Formula & Case & Method & Remark & s contribution to the local spin moment in the PAW sphere [electrons] & Atomic p spin population (PAW sphere) [electrons] & on-site d spin population (PAW sphere) [electrons] \\
\hline
amorphous InGaZnO4 (cooled at 270 K/ps) & In atom (neighbours O at 2.09, 2.12, 2.20, 2.20, 2.27 and 2.29 Å; nearest metal Ga at 3.05 Å; 3.47 Å from the defect) at an O vacancy holding one H (charge 0; as H on metal; the missing O was bonded to 1 In, 1 Ga and 2 Zn; nearest metals Ga at 1.9 Å, Zn at 2.4 Å, Zn at 2.5 Å, In at 2.9 Å and Ga at 3.4 Å) & DFT (r2SCAN) & a learned potential made the glass; this form is never the stable one in HSE06 & 0.003 & 0.003 & 0.001 \\